Calculated properties

bare α-quartz SiO2(0001), closed by siloxane bridges, reaction Sn(NMe2)4 → Sn(NMe2)3* + NMe2* (dissociative adsorption), 1.44 nm² cell by HSE06-D3(BJ)//r2SCAN+rVV10 (remark: r2SCAN+rVV10 missed its lab check on barriers; may be largely strain) → Ea from the adsorbed state 3.37 eV, saddle-point energy relative to the separated reactants 2.61 eV, max(Ej − Ei) over all states i and later states j of the reaction path 3.37 eV